At the r2SCAN+rVV10 level, the band of the Si-O stretch of OH bonded to Hf and Si (one mode per cell) at the reacting site after the step O-HfI3* + H2O → O-HfI2(OH)* + HI (earlier: HfI4 binds at O-H and loses I as HI) on hydroxylated α-cristobalite SiO$_{2}$(101) (single silanols, 4.9 OH/nm²) (1.6 nm² supercell) (remark: such values missed their lab check in r2SCAN+rVV10; the product may have lower forms; less sure, as it couples to atoms that were held) shows a harmonic frequency of 820 cm-1 and a harmonic wavenumber with deuterium substituted for hydrogen of 802 cm-1.